First-principles data

formula, case, method, remark, mean Born dynamical charge of aluminum in the a direction [e], mean Al BEC along b [e], "avg. Al Born effective charge (BEC, cc component) [e]", mean Born dynamical charge of titanium in the a direction [e], mean Ti BEC along b [e], "avg. Ti Born effective charge (BEC, cc component) [e]"
rutile TiO2 with 2 Al for Ti and 1 O vacancy in 8 formula units, "lowest arrangement found, (101) film at 0% biaxial strain, space group Cm, the ideal rutile cell's axes", PBEsol on r²SCAN+rVV10 geometries, not checked against measurements, 3.45, 3.45, 3.51, 5.19, 5.19, 6.38